DFT results

When LaSc<sub>2</sub>Zn (P4/mmm) is calculated with r²SCAN, the logarithmic derivative of the magnetic moment with respect to volume is 0.55 and the bulk modulus B is 50.2 GPa.